{"compound": "Ni1 Pd2 Sb4", "space_group": "C2/m", "method": "r2SCAN", "interband imaginary permittivity ε″ at 3 eV": 13, "interband imaginary permittivity ε″ at 5 eV": 5.3}
{"compound": "ordered MgHf0.5Zr1.5N3", "space_group": "C2/m", "method": "r2SCAN", "reflectivity at 450 nm [%]": 18, "reflectivity at 550 nm [%]": 8, "reflectivity at 633 nm [%]": 16, "reflectivity at 650 nm [%]": 22}
{"compound": "Pd1 Si1 Sr1", "space_group": "P2_13", "method": "r2SCAN", "elastic tensor component C11 [GPa]": 96.6, "elastic tensor component C12 [GPa]": 63.6, "elastic tensor component C44 [GPa]": 33.0}
{"compound": "Al3 Ge4 Sm2", "space_group": "Cmce", "method": "r2SCAN", "elastic tensor component C44 [GPa]": 62.9, "elastic tensor component C55 [GPa]": 43.8, "elastic tensor component C66 [GPa]": 48.4}